We ran r2SCAN+rVV10 on the reaction Cl* → Cl(g) (desorption of a radical) at a surface As atom on otherwise clean InAs(001)-β2(2×4) (a neighbouring As bears nothing, the dimer is a top one, 2.96 nm² cell) and found that its length of the As-Cl bond before it breaks is 2.20 Å.